First-principles data

Crystal  Symmetry  Case  Functional  Remark  Result
CsAsH  C2/m  (010) surface, 5.6 Å film  DFT-PBEsol  -  ionization potential 1.62 eV
Ti2Co intermetallic  I4/mmm, #139  (001)-oriented surface, thickness t = 9.5 Å  BEEF-vdW  doubtful: it includes the strain energy of another functional's geometry  surface energy 2.30 J/m²